DFT results

According to r2SCAN, tetragonal C$_{4}$KN$_{14}$Na$_{9}$ (P4/mmm, #123) has a ΔE$_{f}$ of -0.41 eV per atom.

At the r2SCAN+rVV10 level, the (10-12) surface plane of hexagonal As$_{2}$HfTa (P-6m2, #187) shows a surface energy σ of 1.87 J m⁻².

According to HSE06, triclinic Li$_{4}$O$_{7}$Ta$_{2}$ (P-1, #2) has a computed min. direct gap of 5.59 eV and a computed SOC-corrected band gap of 5.57 eV.

At the HSE06 level, CdZnAs4 (F222) shows a computed E$_{gap}$ of 1.14 eV.

At the r2SCAN+rVV10 level, monoclinic C$_{19}$Os$_{5}$Sc$_{15}$ (P2/m, #10) shows a crystal density of 6.72 g/cm³, a signed distance to the hull of all other phases (positive above) of 24 meV/atom, a cohesive energy E$_{c}$ of 7.03 eV per atom and a density of states at the Fermi level of 0.25 per eV per atom.

According to r2SCAN, Sc2In2N (R-3m) has a net magnetization of 0.00 μB/atom.

According to r2SCAN+rVV10, FeRuTe2Se2 (Pm) has a shear modulus μ of 84 GPa and a Young's modulus E of 204 GPa.

At the r2SCAN with independent particles and HSE06's gap, at 589 nm level, rhombohedral Ba$_{2}$O$_{6}$Pb$_{2}$Zr (R-3, #148) shows a Δn at 589 nm (for hν < direct E$_{g}$) of 0.029 and a sub-direct-gap refractive index n(589 nm) of 2.09.

According to Boltzmann equation in r2SCAN, orthorhombic GeO$_{4}$Si (Cmmm, #65) (temperature: 300) has a mean phonon thermal conductivity at 300 K calculated with the r2SCAN functional of 52.4 W m⁻¹ K⁻¹, a 300 K lattice thermal conductivity (LTC) in the lowest-κ direction from r2SCAN Boltzmann transport calculations of 40.63 W m⁻¹ K⁻¹, a lattice thermal conductivity anisotropy ratio κ$_{max}$/κ$_{min}$ at 300 K (BTE, r2SCAN) of 1.66, a ⟨Γ/ω⟩ (phonon BTE, r2SCAN, 300 K) of 0.70 % and a coherence fraction κ$_{C}$/(κ$_{P}$ + κ$_{C}$) at 300 K from r2SCAN BTE calculations of 1.00 %.

At the r2SCAN level, hexagonal B$_{4}$MgTi (P6/mmm, #191) shows a crystal density of 3.53 g/cm³, a signed distance to the hull of all other phases (positive above) of 5 meV/atom, a cohesive energy E$_{c}$ of 5.84 eV per atom and a density of states at the Fermi level of 0.13 per eV per atom.

At the r2SCAN+rVV10 level, the (11-23) surface plane of rhombohedral Cl$_{6}$SnTi (R3, #146) shows a surface energy σ of 0.23 J m⁻².

According to r2SCAN+U, monoclinic Cu$_{2}$Gd$_{2}$La$_{2}$MnO$_{10}$ (P2$_{1}$/c, #14) has a crystal density of 7.42 g/cm³.